crystal & space group & theory & remark & ΔE_mix vs. P4/mbm CsPbBr3 and P4/mbm CsSnBr3 [meV per atom] \\
\hline
Cs4Sn3PbBr12 & I4/m, No. 87 & mBEEF & doubtful: it includes the strain energy of another functional's geometry & 1.080 \\